Task: estimate the OFR2 result for tetragonal NbZn (space group No. 123).
Answer: formation energy -0.11 eV atom⁻¹

Q: What does BEEF-vdW give for antiperovskite Mn3CuN (space group No. 221) (remark: not the ground state)?
A: The formation energy is -0.11 eV atom⁻¹.

Q: What does GGA-PBEsol give for hexagonal Sc3CuZn3Si2 (space group No. 189)?
A: The formation energy is -0.63 eV atom⁻¹.

Task: estimate the GGA-PBEsol result for orthorhombic Cu2SiO3 (space group No. 36).
Answer: formation energy -1.50 eV atom⁻¹

Task: estimate the DFT-LDA result for Sn2O (space group P-3m1).
Answer: formation energy -0.66 eV atom⁻¹

Task: estimate the vdW-DF3-opt2 result for tetragonal NaAgCaSnS4 (space group No. 82).
Answer: formation energy -0.97 eV atom⁻¹

Task: estimate the revTPSS result for tetragonal LaZnGe (space group No. 129).
Answer: formation energy -0.45 eV atom⁻¹

Q: What does optB88-vdW give for orthorhombic Y2ZnSi2 (space group No. 71)?
A: The formation energy is -0.64 eV atom⁻¹.

Q: What does AM05 give for monoclinic Ir2PtCuAl2 (space group No. 5)?
A: The formation energy is -0.49 eV atom⁻¹.

Q: What does DFT-LDA give for tetragonal TaRu3Si2 (space group No. 123) (remark: doubtful: it includes the strain energy of another functional's geometry)?
A: The formation energy is -0.59 eV atom⁻¹.

Task: estimate the GGA-PBEsol result for monoclinic Mg2OS (space group No. 8).
Answer: formation energy -1.95 eV atom⁻¹

Task: estimate the SevenNet-0 (machine-learned potential) result for tetragonal La2InNiB2N2 (space group No. 115).
Answer: formation energy -0.85 eV atom⁻¹

Q: What does DFT-LDA give for MgScPtCu (space group F-43m)?
A: The formation energy is -0.68 eV atom⁻¹.

Q: What does PET-MAD-S 1.6+D3(BJ) (machine-learned potential) give for tetragonal Zn4SSe2Te (space group No. 121)?
A: The formation energy is -0.82 eV atom⁻¹.

Q: What does r²SCAN+D3(BJ)-ATM give for orthorhombic ordered HgSe0.75Te0.25 (space group No. 38)?
A: The formation energy is -0.22 eV atom⁻¹.

Task: estimate the SCAN result for orthorhombic CaSrGaSi (space group No. 38) (remark: doubtful: it includes the strain energy of another functional's geometry).
Answer: formation energy -0.52 eV atom⁻¹

Task: estimate the r²SCAN result for rhombohedral Y2ZnFe3 (space group No. 166) (remark: doubtful).
Answer: formation energy 0.00 eV atom⁻¹

Task: estimate the GGA-PBEsol result for monoclinic MgZn2C3N6 (space group No. 12).
Answer: formation energy -0.24 eV atom⁻¹

Task: estimate the r²SCAN result for TaTiWMo (space group P4mm).
Answer: formation energy -0.04 eV atom⁻¹

Task: estimate the r²SCAN result for trigonal Ca3S2Se (space group No. 164).
Answer: formation energy -2.41 eV atom⁻¹

Task: estimate the rVV10 result for trigonal Pd3PtS8 (space group No. 164).
Answer: formation energy -0.35 eV atom⁻¹

Task: estimate the r²SCAN result for rhombohedral AlGeTe2 (space group No. 166).
Answer: formation energy -0.11 eV atom⁻¹

Q: What does PET-OMat-S (machine-learned potential) give for rhombohedral Ga3AlN3As (space group No. 160)?
A: The formation energy is -0.36 eV atom⁻¹.

Task: estimate the r²SCAN+D3(BJ) result for monoclinic MgCd2Cl6 (space group No. 12).
Answer: formation energy -1.68 eV atom⁻¹

Task: estimate the TM result for trigonal Mg2HgZn3O6 (space group No. 156) (remark: doubtful: it includes the strain energy of another functional's geometry).
Answer: formation energy -1.62 eV atom⁻¹

Task: estimate the MS0 result for tetragonal SrAg2Se2 (space group No. 139).
Answer: formation energy -0.85 eV atom⁻¹

Task: estimate the GGA-PBEsol result for monoclinic Sr2HfZr2O8 (space group No. 12).
Answer: formation energy -3.38 eV atom⁻¹

Task: estimate the GGA-PBEsol result for K2MgBrClI2 (space group Immm).
Answer: formation energy -1.68 eV atom⁻¹

Q: What does vdW-DF2 give for tetragonal NiAu2In (space group No. 123) (remark: doubtful: it relaxed to a cell whose proportions differ from the given one's by over 8%)?
A: The formation energy is 0.04 eV atom⁻¹.

Task: estimate the r²SCAN result for CsRbK2ZnAs2 (space group R3m).
Answer: formation energy -0.58 eV atom⁻¹

Task: estimate the DFT-LDA result for hexagonal HfBC (space group No. 194).
Answer: formation energy -0.41 eV atom⁻¹

Task: estimate the r²SCAN result for orthorhombic Zr3Pd5AuAl3 (space group No. 44).
Answer: formation energy -0.80 eV atom⁻¹